Calculated properties

compound	symmetry	system	method	result
PdGa5	I4/mcm	-	DFT (LDA)	density of states within about 0.4 eV of the Fermi energy 0.266 states/eV per atom
TaN (tantalum nitride)	-	thin film exposing the (11-20) face, approximately 7 Å thick, with Nb on the outermost Ta sites	DFT-PBE	density of states within about 0.2 eV of the Fermi energy 0.532 states/eV per atom